Simulation summary

Formula & Functional & Remark & Result \\
\hline
(32-52) twin boundary in WC-type WC & DFT-r2SCAN & - & shortest C-C distance 2.68 Å; shortest C-W distance 2.04 Å; shortest W-W distance 2.63 Å \\
Σ11 (77-1)/(-5-57)[1-10] asymmetric tilt grain boundary in diamond-cubic C & DFT-r2SCAN & a lower structure may exist & shortest C-C distance 1.44 Å \\
Σ3 (55-1)/(117)[1-10] asymmetric tilt grain boundary in rock-salt TaC & DFT-r2SCAN & a lower structure may exist & shortest C-C distance 1.53 Å; shortest C-Ta distance 2.07 Å; shortest Ta-Ta distance 2.61 Å \\
the Σ3 (110)/(114)[1-10] asymmetric tilt grain boundary in rock-salt TiC & DFT-r2SCAN & may depend on the cell's size & shortest C-C distance 1.38 Å; shortest C-Ti distance 2.03 Å; shortest Ti-Ti distance 2.92 Å \\